Simulation summary

La3Pd2Sn4 (No. 12)
functional: r2SCAN
volume-normalised absorption cross-section of a small spherical particle in water over 400–700 nm: 15 μm²/μm³
volume-normalised absorption cross-section of a small spherical particle in water over 700–1350 nm: 6.1 μm²/μm³

TaNbNiPt (No. 99)
functional: r2SCAN
resistivity × MFP, worst axis: 17.9 ×10⁻¹⁶ Ω m²

Tl2V3Br8 (No. 12)
functional: r2SCAN+U+rVV10 shifted to the HSE06 gap
zero-frequency electronic refractive index: 1.97
high-frequency relative permittivity: 3.89
refractive index n (λ = 589 nm): 2.03
Δn(λ → ∞): 0.064
589 nm birefringence: 0.075
Abbe's number: 23

Rb2Tl3PuO6 (C2/m)
functional: r2SCAN
saturation magnetic polarisation J_s: 0.048 T